Computed values

Q: What does DFT-PBE give for VPtNi intermetallic in Imm2, orthorhombic (-3.6% (010) biaxial strain)?
A: The volume is 12.8 Å^3/atom.